DFT results

Calculations on a vacant O site near the interface of orthorhombic-phase HfO₂(100) on amorphous SiO₂ (3.0 Å deep on the o-HfO₂ side of interface 1, site bound to 4 Hf) with hybrid DFT (HSE06) (remark: one site in one model; a metastable level; this method missed its lab check) yield a vertical charge transition level (0 → -1, at the charge-0 geometry) above the valence band edge of orthorhombic HfO₂ of 6.21 eV, a reorganization energy in the final charge state, q = 0 → -1 of 0.75 eV, a vertical charge transition level (-1 → 0, at the charge--1 geometry) above the valence band edge of orthorhombic HfO₂ of 4.48 eV, a reorganization energy in the final charge state, q = -1 → 0 of 0.97 eV and a ΔQ = (Σ mi ΔR_i²)^½ between charge states 0 and -1 of 3.8 amu^½ Å.